{"compound": "orthorhombic VCoGe", "space_group": "Pnma, No. 62", "system": "-1.6% equibiaxial strain in (001)", "method": "DFT (r2SCAN)", "remark": "doubtful: the average over energy may be far from the value at the Fermi level itself, and can even change the other way", "average DOS within approximately ±0.4 eV of the Fermi level [states/eV per atom]": 0.768}
{"compound": "triclinic Mo2O2ICl7", "space_group": "P1, No. 1", "system": "at p = 0.5 GPa", "method": "M06-SX", "computed band gap E_g [eV]": 1.49}
{"compound": "rhombohedral COSe", "space_group": "R3m, No. 160", "system": "+4.5% equibiaxial strain in (10-10)", "method": "DFT (LDA)", "remark": "doubtful", "direction-averaged hole mass m_h (harmonic mean) [m0]": 1.857}
{"compound": "rhombohedral Zn2HfSnO6", "space_group": "R3, No. 146", "method": "DFT (PBEsol)", "computed band gap E_g [eV]": 2.31}
{"compound": "trigonal Pt2In3", "space_group": "P-3m1, No. 164", "method": "vdW-DF3-opt2", "average DOS within approximately ±0.2 eV of the Fermi level [states/eV per atom]": 0.264}
{"compound": "orthorhombic Ta2NbW5", "space_group": "Fmmm, No. 69", "method": "DFT (r2SCAN)", "unit cell dimension a [angstrom]": 6.414, "lattice parameter b [angstrom]": 6.418, "c-axis lattice parameter [angstrom]": 12.85, "ρ [g cm⁻³]": 17.25, "average nearest-neighbor distance ⟨d_NN⟩ [angstrom]": 2.773}
{"compound": "rhombohedral Ba3W2O9", "space_group": "R-3m, No. 166", "method": "DFT (PBEsol)", "computed band gap E_g [eV]": 2.71}
{"compound": "hexagonal barium nickel trioxide", "space_group": "P6_3mc, No. 186", "system": "+2.25% equibiaxial strain in (0001)", "method": "DSH", "computed band gap E_g [eV]": 4.04}
{"compound": "orthorhombic NbRuCoPt", "space_group": "Pmmm, No. 47", "method": "hybrid DFT (HSE06)", "remark": "doubtful: it includes the strain energy of another functional's geometry", "formation energy per atom [eV/atom]": -0.32}
{"compound": "orthorhombic BaLaCuS2Se", "space_group": "Cmcm, No. 63", "method": "DFT (r2SCAN)", "unit cell dimension a [angstrom]": 4.188, "lattice parameter b [angstrom]": 13.78, "c-axis lattice parameter [angstrom]": 11.12, "ρ [g cm⁻³]": 5.002, "average nearest-neighbor distance ⟨d_NN⟩ [angstrom]": 2.608, "shortest La nearest-neighbour distance [angstrom]": 2.893}
{"compound": "MoPt3Ni", "space_group": "C2/c", "method": "optPBE-vdW", "average DOS within approximately ±0.2 eV of the Fermi level [states/eV per atom]": 0.982}
{"compound": "monoclinic P2TeSe8", "space_group": "C2/m, No. 12", "method": "rVV10", "remark": "doubtful: it relaxed to a cell whose proportions differ from the given one's by over 8%", "mean atomic volume [A^3/atom]": 29.0}
{"compound": "orthorhombic Ge4SPoTe2", "space_group": "Fmm2, No. 42", "system": "+2.4% equibiaxial strain in (001)", "method": "MN15", "computed direct gap E_g,dir [eV]": 1.981}
{"compound": "rhombohedral CsInS2", "space_group": "R-3m, No. 166", "system": "using the CsScS2 cell parameters", "method": "WC", "direction-averaged hole mass m_h (harmonic mean) [m0]": 0.659}
{"compound": "VO2", "space_group": "Pbcn", "method": "vdW-DF", "average DOS within approximately ±0.4 eV of the Fermi level [states/eV per atom]": 0.485, "spin polarization around the Fermi energy [%]": 98.81, "max. atomic spin moment m_s [μB]": 1.113}
{"compound": "rhombohedral ZrV2CrC4", "space_group": "R3m, No. 160", "method": "SevenNet-l3i5 (machine-learned potential)", "mean atomic volume [A^3/atom]": 9.8}
{"compound": "rhombohedral SnBiSe3", "space_group": "R-3, No. 148", "system": "+1.6% equibiaxial strain in (0001)", "method": "r2SCAN+D3(BJ)", "E_strained − E_unstrained [meV atom⁻¹]": 3.759, "average of the two in-plane principal stresses (tension taken as positive) [GPa]": 1.287}
{"compound": "rhombohedral K2InBiBr6", "space_group": "R3, No. 146", "method": "DFT (PBEsol)", "bulk modulus K [GPa]": 16}
{"compound": "trigonal ZrSe2O6", "space_group": "P-3m1, No. 164", "system": "+3% equibiaxial strain in (0001)", "method": "r2SCAN+D3(BJ)", "conduction-band effective mass [m0]": 0.82}
{"compound": "rhombohedral Pb3CdSe2Te2", "space_group": "R-3m, No. 166", "system": "using the Pb3ZnSe2Te2 cell parameters", "method": "DFT (PBEsol)", "remark": "doubtful", "conduction-band effective mass [m0]": 0.14}
{"compound": "MgC2", "space_group": "P42/mnm", "system": "-0.8% biaxial strain in the (001) plane", "method": "hybrid DFT (HSE06)", "mean atomic volume [A^3/atom]": 12.6}
{"compound": "monoclinic Al2Ti2O7", "space_group": "C2/c, No. 15", "method": "DFT (r2SCAN)", "remark": "doubtful", "direction-averaged hole mass m_h (harmonic mean) [m0]": 2.899}
{"compound": "orthorhombic dilithium metasilicate", "space_group": "Cmc2_1, No. 36", "method": "DFT (PBEsol)", "remark": "without LO-TO splitting", "top zone-centre optical mode [cm-1]": 1013}
{"compound": "rhombohedral cobalt metagermanate", "space_group": "R32, No. 155", "method": "DFT (r2SCAN)", "magnetic moment [μ_B/atom]": 0.60}